Computed values

| Formula | Case | Functional | Result |
|---|---|---|---|
| gas-phase oxidative addition Ru(cymene) + H2O → RuH(cymene)(OH) | cymene: p-cymene | ωB97M-V//ωB97X-D3(BJ) (ωB97X-V for some structures) | Eckart tunneling correction factor at 100 °C for the highest transition state on the triplet path 2.8; Eckart tunneling correction factor at 200 °C for the highest transition state on the triplet path 1.9; Eckart tunneling correction factor at 300 °C for the highest transition state on the triplet path 1.5; Eckart tunneling correction factor at 400 °C for the highest transition state on the triplet path 1.3 |
| the gas-phase silylation WH2Cp2 + SiH4 → WH2(SiH3)Cp + CpH | - | ωB97M-V//ωB97X-D3(BJ) | κ_Eckart (singlet path, highest TS, 100 °C) 1; κ_Eckart (singlet path, highest TS, 200 °C) 1; κ_Eckart (singlet path, highest TS, 300 °C) 1; κ_Eckart (singlet path, highest TS, 400 °C) 1 |
| exchange reaction SiHCl₃(g) + AlI₃(g) → SiHCl₂I(g) + AlClI₂(g) | - | ωB97M-V//ωB97X-D3(BJ) | transmission coefficient κ (Eckart tunneling, highest TS, 100 °C) 1; transmission coefficient κ (Eckart tunneling, highest TS, 200 °C) 1; transmission coefficient κ (Eckart tunneling, highest TS, 300 °C) 1; transmission coefficient κ (Eckart tunneling, highest TS, 400 °C) 1 |
| the gas-phase protolysis TiF4 + H2O2 → Ti(OOH)F3 + HF | - | ωB97M-V//ωB97X-D3(BJ) | transmission coefficient κ (Eckart tunneling, highest TS, 100 °C) 1.2; transmission coefficient κ (Eckart tunneling, highest TS, 200 °C) 1.1; transmission coefficient κ (Eckart tunneling, highest TS, 300 °C) 1.1; transmission coefficient κ (Eckart tunneling, highest TS, 400 °C) 1.1 |
| gas-phase reaction between CoCl₂ and SiH₃ yielding CoCl and SiH₃Cl by abstraction | - | ωB97M-V//ωB97X-D3(BJ) | transmission coefficient κ (Eckart tunneling, highest TS, 100 °C) 1; transmission coefficient κ (Eckart tunneling, highest TS, 200 °C) 1; transmission coefficient κ (Eckart tunneling, highest TS, 300 °C) 1; transmission coefficient κ (Eckart tunneling, highest TS, 400 °C) 1 |
| exchange reaction TaF₅(g) + Si₂H₆(g) → TaHF₄(g) + SiH₃SiH₂F(g) | - | ωB97M-V//ωB97X-D3(BJ) | transmission coefficient κ (Eckart tunneling, highest TS, 100 °C) 1; transmission coefficient κ (Eckart tunneling, highest TS, 200 °C) 1; transmission coefficient κ (Eckart tunneling, highest TS, 300 °C) 1; transmission coefficient κ (Eckart tunneling, highest TS, 400 °C) 1 |
| gas-phase abstraction Ir(MeCp)(cod) + OH → Ir(cyclo[CH2CH2CHCHCH2CHCHCH])(MeCp) + H2O | cod: 1,5-cyclooctadiene | ωB97M-V//ωB97X-D3(BJ) | transmission coefficient κ (Eckart tunneling, highest TS, 100 °C) 1; transmission coefficient κ (Eckart tunneling, highest TS, 200 °C) 1; transmission coefficient κ (Eckart tunneling, highest TS, 300 °C) 1; transmission coefficient κ (Eckart tunneling, highest TS, 400 °C) 1 |
| the gas-phase reaction SiCl(CH3)3 + cyclo[NHSiH2NHSiH2] → Si(CH3)3(cyclo[NSiH2NHSiH2]) + HCl | second reactant: a molecular model of a silazane ring of two Si; surface modeled: silicon nitride | ωB97M-V//ωB97X-D3(BJ) | transmission coefficient κ (Eckart tunneling, highest TS, 100 °C) 1; transmission coefficient κ (Eckart tunneling, highest TS, 200 °C) 1; transmission coefficient κ (Eckart tunneling, highest TS, 300 °C) 1; transmission coefficient κ (Eckart tunneling, highest TS, 400 °C) 1 |
| exchange reaction TaI₅(g) + SiH₂Cl₂(g) → TaClI₄(g) + SiH₂ClI(g) | - | ωB97M-V//ωB97X-D3(BJ) | transmission coefficient κ (Eckart tunneling, highest TS, 100 °C) 1; transmission coefficient κ (Eckart tunneling, highest TS, 200 °C) 1; transmission coefficient κ (Eckart tunneling, highest TS, 300 °C) 1; transmission coefficient κ (Eckart tunneling, highest TS, 400 °C) 1 |
| gas-phase reaction Al(CH3)3 + SiF(OH)(OSiH3)2 → Al(OSiF(OSiH3)2)(CH3)2 + CH4 | second reactant: a molecular model of a silanol beside a fluoride; surface modeled: silica | ωB97M-V//ωB97X-D3(BJ) | transmission coefficient κ (Eckart tunneling, highest TS, 100 °C) 1; transmission coefficient κ (Eckart tunneling, highest TS, 200 °C) 1; transmission coefficient κ (Eckart tunneling, highest TS, 300 °C) 1; transmission coefficient κ (Eckart tunneling, highest TS, 400 °C) 1 |
| gas-phase reaction HN(CH3)2 + Si(NH2)(OSiH3)3 → NH3 + Si(OSiH3)3(N(CH3)2) | second reactant: a molecular model of an amino group on oxide; surface modeled: silicon oxynitride | ωB97M-V//ωB97X-D3(BJ) | transmission coefficient κ (Eckart tunneling, highest TS, 100 °C) 4.5; transmission coefficient κ (Eckart tunneling, highest TS, 200 °C) 2.3; transmission coefficient κ (Eckart tunneling, highest TS, 300 °C) 1.8; transmission coefficient κ (Eckart tunneling, highest TS, 400 °C) 1.5 |
| gas-phase reaction Si(CH3)3(OCH3) + C6H5OH → Si(CH3)3(OC6H5) + CH3OH | second reactant: a molecular model of a phenolic hydroxyl; surface modeled: an oxidised carbon mask, or a resist | ωB97M-V//ωB97X-D3(BJ) | transmission coefficient κ (Eckart tunneling, highest TS, 100 °C) 1; transmission coefficient κ (Eckart tunneling, highest TS, 200 °C) 1; transmission coefficient κ (Eckart tunneling, highest TS, 300 °C) 1; transmission coefficient κ (Eckart tunneling, highest TS, 400 °C) 1 |
| gas-phase reaction MoF6 + cyclo[NHSiH2NHSiH2] → Mo(NHSiH2NHSiH2F)F5 | second reactant: a molecular model of a silazane ring of two Si; surface modeled: silicon nitride | ωB97M-V//ωB97X-D3(BJ) | transmission coefficient κ (Eckart tunneling, highest TS, 100 °C) 1; transmission coefficient κ (Eckart tunneling, highest TS, 200 °C) 1; transmission coefficient κ (Eckart tunneling, highest TS, 300 °C) 1; transmission coefficient κ (Eckart tunneling, highest TS, 400 °C) 1 |
| the gas-phase abstraction ZrF4 + SiH3 → ZrF3 + SiH3F | - | ωB97M-V//ωB97X-D3(BJ) | transmission coefficient κ (Eckart tunneling, highest TS, 100 °C) 1; transmission coefficient κ (Eckart tunneling, highest TS, 200 °C) 1; transmission coefficient κ (Eckart tunneling, highest TS, 300 °C) 1; transmission coefficient κ (Eckart tunneling, highest TS, 400 °C) 1 |
| gas-phase reaction MoOF4 + SiH3OH → MoO(OSiH3)F3 + HF | second reactant: a molecular model of a lone silanol, in its smallest model; surface modeled: silica | ωB97M-V//ωB97X-D3(BJ) | transmission coefficient κ (Eckart tunneling, highest TS, 100 °C) 1.4; transmission coefficient κ (Eckart tunneling, highest TS, 200 °C) 1.2; transmission coefficient κ (Eckart tunneling, highest TS, 300 °C) 1.2; transmission coefficient κ (Eckart tunneling, highest TS, 400 °C) 1.1 |
| gas-phase reaction CoCp(CO) + Si(NH2)4 → CoH(NHSi(NH2)3)Cp(CO) | second reactant: a molecular model of an amino group; surface modeled: silicon nitride | ωB97M-V//ωB97X-D3(BJ) | κ_Eckart (singlet path, highest TS, 100 °C) 1.9; κ_Eckart (singlet path, highest TS, 200 °C) 1.5; κ_Eckart (singlet path, highest TS, 300 °C) 1.3; κ_Eckart (singlet path, highest TS, 400 °C) 1.2 |